Task: estimate the rev-vdW-DF2 result for the (111) Rb2PdF6 surface [No. 225] (19.8 Å thick layer).
Answer: ionization potential (IP) 6.98 eV

Task: estimate the r²SCAN+rVV10 result for a substitutional vanadium impurity at the hafnium site in HfSnPt2Se8 [No. 10] (1-in-4 replacement) (remark: doubtful: the moment doesn't fit the electron count, so bands are partly filled on this k-mesh).
Answer: total magnetization of the cell 1.25 Bohr magnetons and maximum local spin moment 1.819 Bohr magnetons

Q: What does BEEF-vdW give for Lu3ScNi2Ga2 [No. 107]?
A: The DOS near E_F (about ±0.4 eV) is 0.578 states/eV per atom.

Q: What does DFT (LDA) give for the (010) surface of CrCoP [Pnma] (5.2 Å film) (remark: doubtful: the run may have ended in a false, metastable or unconverged electronic or spin state)?
A: The DOS near E_F (about ±0.2 eV) is 1.958 states/eV per atom and the maximum local spin moment is 0.000 Bohr magnetons.

Task: estimate the DD-RSH-CAM result for Ge substituting for Si in Zn2SnSiAs4 [I-4] (1 in 4).
Answer: calculated maximum gap around the Fermi energy 1.148 eV and calculated ε(lowest unoccupied) − ε(highest occupied) 1.148 eV

Q: What does PBE0 give for Ba3Mn3Zn3Se8S [No. 1] (dopant pair: middle) (remark: not the ground state; doubtful: it includes the strain energy of another functional's geometry)?
A: The binding energy E_b of the defect pair (negative for attraction) is -0.006 eV.

Task: estimate the BLYP result for a B(i)^0 center in TaWSi4 [No. 12] (supercell size: 36 atoms, reference: pure elements) (remark: doubtful: it includes the strain energy of another functional's geometry).
Answer: E_form 1.25 eV

Task: estimate the DFT-r2SCAN result for YScN2 [Pmmm].
Answer: V/N 13.1 A^3/atom

Task: estimate the DFT-HSE06 result for a Bi(Se) center in ordered MgSe0.25Te0.75 [No. 160] (1-in-4 replacement).
Answer: calculated maximum gap around the Fermi energy 1.174 eV, calculated ε(lowest unoccupied) − ε(highest occupied) 0.754 eV, total magnetization of the cell 1 Bohr magnetons and maximum local spin moment 0.330 Bohr magnetons

Task: estimate the N12 result for the (100) MgZn2WN4 surface [No. 121] (11.7 Å thick layer).
Answer: ionization potential (IP) 5.51 eV

Q: What does DFT-r2SCAN give for a N(C) center in V4AlC2P [No. 187] (1-in-8 replacement)?
A: The DOS near E_F (about ±0.4 eV) is 0.517 states/eV per atom.

Q: What does HSEsol give for Sn substituting for Nb in Nb3Te4 [P63/m] (1 in 12)?
A: The DOS near E_F (about ±0.4 eV) is 0.300 states/eV per atom.

Q: What does r²SCAN+SOC give for a Cu(Mg) center in Mg2Pt9Ag [No. 123] (1-in-4 replacement)?
A: The DOS near E_F (about ±0.4 eV) is 0.778 states/eV per atom.

Task: estimate the r²SCAN+rVV10 result for a Sn(i)^0 center in AuCu6Sn5 [No. 187] (supercell size: 36 atoms, reference: pure elements).
Answer: E_form -0.01 eV

Q: What does DFT (LDA) give for a H(i)^0 center in tetragonal Na3SbS4 [No. 114] (supercell size: 32 atoms)?
A: The total magnetization of the cell is 0.927 Bohr magnetons and the maximum local spin moment is 0.142 Bohr magnetons.

Q: What does mTASK give for BSe [No. 166]?
A: The strong-absorption edge at α = 10 × 10⁴ cm⁻¹ is 4.471 eV, the optical reflectivity at a wavelength of 589 nm is 19.04 %, the RI at 589 nm is 2.548, the imaginary refractive index (589 nm) is 0.000, the RI at 193 nm is 3.625 and the imaginary refractive index (193 nm) is 1.208.

Q: What does DFT-HSE06 give for Ti4Nb4Zn [No. 139]?
A: The DOS near E_F (about ±0.4 eV) is 1.013 states/eV per atom.

Task: estimate the DFT-r2SCAN result for a V(Pb)^0 center (site 1 of 4) in Pb4Cd3S5Te2 [No. 1] (supercell size: 28 atoms, reference: pure elements) (remark: doubtful: it includes the strain energy of another functional's geometry).
Answer: E_form 1.95 eV

Task: estimate the DFT-PBEsol result for the (101) surface of Pt4AgZn5 [P4/mmm] (8.4 Å film).
Answer: calculated band gap 0.00 eV

Q: What does DFT-r2SCAN give for a Ga(i)^0 center in Ga3Al3As4Sb2 [No. 25] (supercell size: 24 atoms, reference: pure elements)?
A: The E_form is 2.57 eV.

Q: What does DFT-PBEsol give for the (100) surface of Au3Ag2In [Pmmn] (9.6 Å film)?
A: The surface formation energy is 0.89 J/m².

Q: What does DFT-r2SCAN give for WB2 [No. 166]?
A: The DOS near E_F (about ±0.4 eV) is 0.150 states/eV per atom.

Q: What does vdW-DF2 give for the (10-10) surface of Li2IrSi3 [P63/mmc] (12.9 Å film)?
A: The electron work function is 3.96 eV.

Q: What does BEEF-vdW give for the (110) RhCoNiAl3 surface [No. 99] (6.2 Å thick layer) (remark: doubtful: it includes the strain energy of another functional's geometry)?
A: The surface formation energy is 1.85 J/m².

Q: What does SevenNet-l3i5 (machine-learned potential) give for KCuTe [No. 187]?
A: The elastic constant C44 is 7.90 GPa, the ν_H is 0.284, the longitudinal sound velocity v_l (polycrystalline) is 3.275 km s⁻¹, the transverse acoustic velocity v_T in polycrystalline form is 1.799 km s⁻¹ and the elastic Debye temperature θ_D is 192.6 K.

Task: estimate the DFT-r2SCAN result for the (010) InAl4As3Sb2 surface [No. 8] (6.3 Å thick layer).
Answer: surface formation energy 0.71 J/m²

Task: estimate the EAM (force field) result for Fe3Ni7 [No. 12].
Answer: shear modulus (VRH average) 147.9 GPa, Young's modulus (Voigt–Reuss–Hill average) 377.5 GPa, ν_H 0.276, longitudinal sound velocity v_l (polycrystalline) 7.196 km s⁻¹, transverse acoustic velocity v_T in polycrystalline form 4.005 km s⁻¹ and elastic Debye temperature θ_D 608.1 K

Q: What does r²SCAN+D3(BJ) give for a free-standing 2D crystal of Lu2CCl2 [No. 166] (2 monolayers)?
A: The CBM effective mass is 0.33 mₑ.

Q: What does DFT (LDA) give for the (010) surface of PdNiTe [Pnma] (7.5 Å film) (remark: doubtful: it includes the strain energy of another functional's geometry)?
A: The surface formation energy is 1.29 J/m².

Task: estimate the r²SCAN+rVV10 result for a Sn(Ga) center in Sr2CuGaO3S [No. 129] (25% Sn doping) (remark: doubtful).
Answer: total magnetization of the cell 0.250 Bohr magnetons and maximum local spin moment 0.034 Bohr magnetons

Task: estimate the HISS result for Y2Au2Pb [No. 136].
Answer: DOS near E_F (about ±0.4 eV) 0.338 states/eV per atom

Q: What does DFT-r2SCAN give for the (110) surface of HgZnSe2 [I-42d] (6.3 Å film)?
A: The surface formation energy is 0.32 J/m².